According to DFT (PBE), ScInGa2O6 [R3] (+2.4% biaxial strain in the (0001) plane, other dimensions held) has an average nearest-neighbor distance of 2.066 Å, a minimum first-shell coordination distance d<sub>min</sub> of In of 2.151 Å and a maximum first-shell In–neighbour separation r<sub>max</sub> of 2.340 Å. According to DFT (PBE), hexagonal GaPtMn [P6<sub>3</sub>/mmc, #194] (treated as non-magnetic) has a N(E) within ~0.4 eV of E<sub>F</sub> of 1.766 states/eV per atom and an energy difference ΔE with respect to the ferromagnetically initialised state of 1061 meV per Mn atom. At the MACE-MPA-0 (machine-learned potential) level, LuTaO4 [I-4m2] shows a lowest zone-centre optic mode frequency (negative when imaginary) of 59.65 cm-1. According to WC, Ag2PdSn [P3m1] has a Fermi-surface average of v<sub>F</sub> of 6.944 10⁵ m/s. At the DFT (PBE) level, trigonal Al<sub>3</sub>InB<sub>2</sub>N<sub>6</sub> [P3m1, #156] shows a calculated minimum vertical band gap of 0.975 eV. At the r2SCAN+rVV10 level, orthorhombic NiCo<sub>2</sub>Rh [Pmm2, #25] shows a N(E) within ~0.2 eV of E<sub>F</sub> of 0.751 states/eV per atom, a Fermi-surface average of v<sub>F</sub> of 3.270 10⁵ m/s, an electron spin polarization in an energy window around E<sub>F</sub> of -57.82 % and a max. atomic spin moment m<sub>s</sub> of 2.011 μB. According to PBE+D3, CaIn2Si2 [P4mm] (+3% biaxial strain in the (001) plane) has a calculated electronic band gap of 0.0 eV. According to DFT-LDA, cubic Ti<sub>4</sub>Ge<sub>3</sub>C [P-43m, #215] has a formation energy from the elements of 0.2 eV per atom.